Compound  Symmetry  System  Functional  Result
BiTeF  P63mc, no. 186  (0001) biaxial strain, ε = +2%  AM05  ΔE vs. the undeformed cell 4.899 meV/atom; average in-plane stress (tensile positive) 1.394 GPa
HgZn4Se2Te3  R3m  -2.4% uniaxial strain along [11-20]  Stillinger-Weber (force field)  ΔE vs. the undeformed cell 3.621 meV/atom; σ (uniaxial, tension positive) -1.886 GPa
h-boron nitride  -  +4.5% [0001]/[1-100] shear strain  rVV10  ΔE vs. the undeformed cell 0.285 meV/atom; shear stress 0.217 GPa
ordered Sb2Se2Te0.5S0.5  P2/m, no. 10  -1.5% (001) biaxial strain, out-of-plane dimension fixed  r²SCAN+D3(BJ)  ΔE vs. the undeformed cell 4.470 meV/atom; average in-plane stress (tensile positive) -1.790 GPa
ordered Mg1.5Zn0.5SiO4  Cm, no. 8  +3% strain applied along the [001] axis  MACE-MPA-0 (machine-learned potential)  ΔE vs. the undeformed cell 6.702 meV/atom; σ (uniaxial, tension positive) 7.748 GPa
ordered Sc0.5Al0.5N  P3m1, no. 156  (0001) biaxial strain, ε = -0.8%  MS0  ΔE vs. the undeformed cell 1.486 meV/atom; average in-plane stress (tensile positive) -1.941 GPa
orthorhombic cadmium diphosphide  -  -1.5% uniaxial deformation along [010], cell otherwise fixed  PET-OMat-S+D3(BJ) (machine-learned potential)  ΔE vs. the undeformed cell 1.343 meV/atom; σ (uniaxial, tension positive) -1.267 GPa
CaMg2Bi2  P-3m1  +1.5% biaxial strain in the (0001) plane, other dimensions held  PBEsol  ΔE vs. the undeformed cell 3.846 meV/atom; average in-plane stress (tensile positive) 1.380 GPa